Calculated properties

tetragonal GaGeLaRh$_2$ (space group I4mm), Zn$_\text{Ga}$ center, 1 out of 5
functional: DFT-HSE06
substitutional energy: 0.88 eV

tetragonal Br$_4$HK$_5$ (space group I4/mmm), Cs$_\text{K}$ center (next to 6 Br), 1 out of 15
functional: DFT-HSE06
remark: doubtful: it includes the strain energy of another functional's geometry
substitutional energy: 0.18 eV

tetragonal AsScTe (space group P4/nmm), Ge$_\text{As}$ center, 1 out of 8
functional: DFT-r2SCAN
remark: doubtful
substitutional energy: 0.49 eV

triclinic Ge$_4$Mo$_9$Si$_2$W (space group P1), Al$_\text{Si}$ center (next to 10 Mo), 1 out of 4
functional: DFT-HSE06
substitutional energy: 0.40 eV

cubic Mo$_3$NZn$_2$ (space group P4$_1$32), P$_\text{N}$ center, 1 out of 4
functional: DFT-HSE06
remark: doubtful: it includes the strain energy of another functional's geometry
substitutional energy: 0.95 eV

cubic O$_3$SiSr (space group Pm$\bar{3}$m), Ge$_\text{Si}$ center, 1 out of 8
functional: DFT-HSE06
remark: doubtful: it includes the strain energy of another functional's geometry
substitutional energy: 2.85 eV

rhombohedral BiInO$_3$ (space group R3c), Ge$_\text{Bi}$ center, 1 out of 8
functional: AM05
remark: doubtful: it includes the strain energy of another functional's geometry
substitutional energy: 1.02 eV

tetragonal Al$_3$InSc$_{12}$ (space group P4/mmm), Tl$_\text{Al}$ center (site 2 of 2), 1 out of 6
functional: GAM
remark: doubtful: it includes the strain energy of another functional's geometry
substitutional energy: 0.74 eV

In3AlSb4 (space group R3m), P substituting for Sb (site 4 of 4), 1 in 16
functional: DFT-HSE06
remark: doubtful: it includes the strain energy of another functional's geometry
substitutional energy: 0.01 eV

WCo3Ni4 (space group I4/mmm), Fe substituting for Co (next to 4 Co and 8 Ni), 1 in 12
functional: r2SCAN+rVV10
remark: doubtful: it includes the strain energy of another functional's geometry
substitutional energy: -0.32 eV

trigonal Al$_2$MoN$_4$W (space group P3m1), C$_\text{N}$ center (next to 4 Al), 1 out of 16
functional: DFT-PBEsol
substitutional energy: 4.34 eV

trigonal Ge$_6$PbSi$_5$ (space group P3m1), P$_\text{Ge}$ center (site 2 of 6), 1 out of 18
functional: DFT (LDA)
remark: doubtful: it includes the strain energy of another functional's geometry
substitutional energy: -0.15 eV

trigonal Hg$_2$Se$_3$Zn (space group P3m1), I$_\text{Se}$ center (next to 4 Hg), 1 out of 12
functional: WC
remark: doubtful: it includes the strain energy of another functional's geometry
substitutional energy: 0.30 eV

orthorhombic B$_2$Ru, Al$_\text{Ru}$ center, 1 out of 8
functional: DFT (LDA)
remark: doubtful: it includes the strain energy of another functional's geometry
substitutional energy: 1.69 eV

tetragonal CuMg$_2$Sc$_3$ (space group P4/mmm), Ag$_\text{Mg}$ center, 1 out of 8
functional: DFT-r2SCAN
substitutional energy: -0.28 eV

orthorhombic GeSi$_7$Sn$_6$ (space group Imm2), Bi$_\text{Sn}$ center (site 6 of 6), 1 out of 12
functional: DFT-r2SCAN
substitutional energy: 1.15 eV

triclinic AlIn$_3$P$_2$Sb$_2$ (space group P1), Si$_\text{Al}$ center (next to 3 P and 1 Sb), 1 out of 4
functional: SCAN
remark: doubtful: it includes the strain energy of another functional's geometry
substitutional energy: 1.82 eV

tetragonal CHfNZr (space group I$\bar{4}$m2), P$_\text{C}$ center, 1 out of 8
functional: PET-OMat-S (machine-learned potential)
substitutional energy: 1.25 eV

rhombohedral MoO$_{12}$Y$_6$ (space group R$\bar{3}$), Ti$_\text{Y}$ center, 1 out of 12
functional: WC
remark: doubtful: it includes the strain energy of another functional's geometry
substitutional energy: 1.48 eV

triclinic Hf$_2$Se$_{10}$Sn$_2$Zr (space group P$\bar{1}$), Sb$_\text{Se}$ center (next to 1 Hf and 2 Sn), 1 out of 20
functional: rVV10
substitutional energy: 0.71 eV

tetragonal spinel O$_4$V$_2$Zn, Cd$_\text{V}$ center, 1 out of 8
functional: DFT-PBEsol
remark: not the ground state
substitutional energy: 2.78 eV

cubic Br$_6$Cs$_2$IrK (space group Fm$\bar{3}$m), As$_\text{Ir}$ center, 1 out of 4
functional: PET-OMat-S (machine-learned potential)
substitutional energy: -0.97 eV

KTcCl3 (space group Cc), Se substituting for Cl (site 1 of 6), 1 in 24
functional: DFT-r2SCAN
substitutional energy: 1.28 eV

6R-S$_2$Ta, Cr$_\text{Ta}$ center (site 1 of 2), 1 out of 8
functional: TM
remark: doubtful: it includes the strain energy of another functional's geometry
substitutional energy: 1.02 eV

TiRh2Ni (space group P4/mmm), Pd substituting for Ni, 1 in 8
functional: DFT (LDA)
remark: doubtful: it includes the strain energy of another functional's geometry
substitutional energy: -0.01 eV

ScInS3 (space group Cc), Sb substituting for S (next to 2 In and 1 Sc), 1 in 18
functional: HSE06+D3(BJ)
substitutional energy: 2.78 eV

tetragonal Al$_2$CuHf (space group P4/mmm), Ti$_\text{Hf}$ center, 1 out of 8
functional: DFT-HSE06
substitutional energy: 0.06 eV

hexagonal CuSc$_6$Te$_2$ (space group P$\bar{6}$2m), I$_\text{Te}$ center, 1 out of 6
functional: r2SCAN+SOC
substitutional energy: 1.30 eV

β-GaSe (space group P6$_3$/mmc), B$_\text{Ga}$ center, 1 out of 16
functional: rVV10
substitutional energy: 1.76 eV

orthorhombic MgO$_6$Pt$_3$ (space group Cmmm), Na$_\text{Mg}$ center, 1 out of 6
functional: r2SCAN+SOC
remark: doubtful: it includes the strain energy of another functional's geometry
substitutional energy: 2.36 eV

rhombohedral Ge$_4$Se$_2$SnTe$_3$ (space group R3m), Bi$_\text{Se}$ center (site 1 of 2), 1 out of 8
functional: DFT-r2SCAN
substitutional energy: 1.06 eV

monoclinic O$_8$P$_2$SrTi (space group C2/c), Ge$_\text{P}$ center, 1 out of 8
functional: DFT-r2SCAN
substitutional energy: 5.34 eV